With DFT (PBE), we obtain for GaAl3O6 (space group R-3) (R-3 order with 50% unlike pairs) a total-energy difference E − E(ordered R3) of 3.397 meV/atom.